DFT results

ZnGa3Ge2Te2 (C2, no. 5) by r2SCAN+rVV10 → shear modulus G 21 GPa, Young's modulus 55 GPa
ScRuSb (P4_2/mmc, no. 131) by r2SCAN meta-GGA → shear modulus G 64 GPa, Young's modulus 163 GPa
KAu (Fm-3m, no. 225) by r2SCAN+rVV10 → shear modulus G 6 GPa, Young's modulus 15 GPa
Be3SiP2Se2 (P-4m2, no. 115) by r2SCAN meta-GGA → shear modulus G 66 GPa, Young's modulus 159 GPa